Computed values

C2 Cl4 N3 P1 (Cmcm) was studied in evGW0@PBEsol, where its calculated direct band gap equals 6.357 eV. TlYbSe2 (P63/mmc) was studied in DFT-HSE06 (remark: 4f levels left out), where its calculated direct band gap equals 2.770 eV. LaY4ScO9 (Cm) was studied in BEEF-vdW, where its calculated direct band gap equals 3.949 eV. Within DFT-HSE06, Fe2 Ga2 S5 (P63/mmc) is found to have a calculated direct band gap of 2.422 eV. Within HSE06+D3, C8H9NSe (P-1) is found to have a calculated direct band gap of 3.134 eV. Within HSE06+D3(BJ), hafnium tungstate (HfW2O8) (P-3m1) (-1% (0001) biaxial strain) is found to have a calculated direct band gap of 5.145 eV. Within LAK, Ag1 Cd1 Na1 S1 Se1 (P3m1) (under uniaxial strain of +3% in the [1-100] direction, other dimensions fixed) is found to have a calculated direct band gap of 0.352 eV. Cd2 Cu1 Sc1 Te4 (I-42m) (lattice parameters set to CuCd2GaTe4 values) was studied in DFT-HSE06, where its calculated direct band gap equals 2.380 eV, its G_Hill equals 10.79 GPa, its aggregate Young's modulus Y (VRH) equals 30.31 GPa, its elastic constant C11 equals 62.80 GPa, its elastic constant C12 equals 49.62 GPa and its elastic constant C13 equals 47.95 GPa. Within WC, Bi2 Se9 Si3 (P63/m) is found to have a calculated direct band gap of 1.309 eV. B1 Ga1 In2 N1 P3 (P1) was studied in GW (G0W0@r2SCAN), where its calculated direct band gap equals 0.700 eV. Within TPSS, ordered In1.5Al0.5O3 (R3) (P = 9 GPa) is found to have a calculated direct band gap of 2.240 eV. C5N4 (R3c) (+6.75% shear strain between [1-100] and [11-20]) was studied in HSE06+D3, where its calculated direct band gap equals 7.567 eV, its strain-induced change in total energy equals 1.596 meV/atom and its σ_shear equals 0.476 GPa. ordered In0.75Ga0.25P0.25As0.75 (Cm) was studied in evGW@r2SCAN, where its calculated direct band gap equals 0.676 eV. Cd1 Pb5 Se1 Te5 (P3m1) was studied in HSE03, where its calculated direct band gap equals 1.123 eV. C16H8F6O6S2 (P-1) (P = 0.5 GPa) was studied in rVV10, where its calculated direct band gap equals 1.770 eV. LiCdBr3 (C2/m) was studied in r2SCAN+D3(BJ), where its calculated direct band gap equals 3.365 eV. Within DFT-r2SCAN, Al1 In5 P6 (Pm) (+1.5% (010) biaxial strain) is found to have a calculated direct band gap of 1.135 eV. delafossite cuprous aluminate (R-3m) (+1% strain applied along the [0001] axis) was studied in r2SCAN0, where its calculated direct band gap equals 4.988 eV. Pt1 S1 Se1 (P63mc) was studied in revPBE0, where its calculated direct band gap equals 2.252 eV. Al2 Mg1 O6 Pb1 (R3) was studied in DD-PBE0, where its calculated direct band gap equals 3.292 eV. Within BEEF-vdW, Pb7S3SeTe3 (R3m) (-4.5% biaxial strain in the (10-10) plane) (remark: doubtful: the gap is so narrow that the bands may be crossed or inverted) is found to have a calculated direct band gap of 0.390 eV. Hg4 Mg2 Pb1 Te7 (R3m) was studied in DFT-HSE06, where its calculated direct band gap equals 0.660 eV. Ag1 Cl6 Rb1 Si1 (P312) (P = 1 GPa) was studied in GLLB-SC, where its calculated direct band gap equals 5.708 eV. Within DFT-PBEsol, Pb3 Se2 Sn1 Te2 (R3m) is found to have a calculated direct band gap of 0.212 eV.